Simulation summary

We ran HSE06 on Cd_Na (site 2 of 2) in Na2YInI6 [R3] (1/6 substitution) and found that its computed widest gap near the Fermi level is 1.303 eV, its computed gap between filled and empty levels is 0.937 eV, its net spin moment of the cell is 1 μB and its largest spin moment on one atom is 0.505 μB.

When Mg2ZnS3 [Cc] is calculated with B3LYP, the computed widest gap near the Fermi level is 4.458 eV and the computed gap between filled and empty levels is 4.458 eV.